First-principles data

## low-density a-InGaZnO$_4$ (ρ = 4.75 g/cm³), O atom (neighbours Zn at 1.91 Å (which has 3 O), In at 2.07 Å (5 O), In at 2.15 Å (3 O); 2.88 Å from the defect) at an O vacancy holding one H (charge 0; as H on metal; the missing O was bonded to 2 In, 1 Ga and 1 Zn; nearest metals Zn at 2.0 Å, Ga at 2.2 Å, In at 2.6 Å, In at 2.9 Å and Ga at 3.2 Å)
r2SCAN meta-GGA results
remark: a learned potential made the glass; this form is never the stable one in HSE06
spin-up minus spin-down s-electron count in the atomic PAW sphere: 0.014 electrons
n$_p$↑ − n$_p$↓ within the atomic PAW sphere: 0.044 electrons